Computed values

1. C11b WSi2(110) / about 10 Å of melt-quenched TaN / C11b WSi2(110) junction, lowest-energy structure of 3 small-cell samples, stack written from bottom to top, close-packed directions parallel: r2SCAN (remark: this method missed its lab check; a learned potential made the glass) lowest unrelaxed work of separation among the cuts 3.99 J/m^2, relaxed W_sep at the weakest rigid cut 3.24 J/m^2, rigid work of separation (between the lower WSi2 and the TaN) 4.50 J/m², rigid work of separation (between the TaN and the upper WSi2) 3.99 J/m²
2. body-centred cubic Mo(110) / melt-quenched TaN / body-centred cubic Mo(110) structure with a TaN thickness near 20 Å, lowest-energy structure of 3 small-cell samples, stack written from bottom to top, close-packed directions parallel: r2SCAN (remark: this method missed its lab check; a learned potential made the glass; it has moments that may be an artifact) lowest unrelaxed work of separation among the cuts 4.26 J/m^2, relaxed W_sep at the weakest rigid cut 3.09 J/m^2, unrelaxed work of separation of the lower Mo/TaN interface 5.29 J/m^2, rigid work of adhesion of the TaN/top Mo interface 6.02 J/m^2
3. body-centred cubic Mo(110) / melt-quenched Mo2O5 / body-centred cubic Mo(110) structure with a Mo2O5 thickness near 4 Å, lowest-energy structure of 3 small-cell samples, stack written from bottom to top, close-packed directions parallel: PBEsol (remark: the same calculation in r2SCAN missed its lab check; a learned potential made the glass; the film has reacted with the leads) lowest unrelaxed work of separation among the cuts 3.45 J/m^2, relaxed W_sep at the weakest rigid cut 0.89 J/m^2, unrelaxed work of separation of the lower Mo/Mo2O5 interface 8.16 J/m^2, rigid work of adhesion of the Mo2O5/top Mo interface 6.65 J/m^2
4. Ru/a-TaN/Ru junction with an approximately 5 Å film of melt-quenched TaN between hcp Ru(0001) slabs, lowest-energy structure of 3 small-cell samples, stack written from bottom to top, close-packed directions parallel: RPBE (remark: the same calculation in r2SCAN missed its lab check; a learned potential made the glass) lowest unrelaxed work of separation among the cuts 3.39 J/m^2, relaxed W_sep at the weakest rigid cut 0.97 J/m^2, unrelaxed work of separation of the lower Ru/TaN interface 4.44 J/m^2, rigid work of adhesion of the TaN/top Ru interface 4.16 J/m^2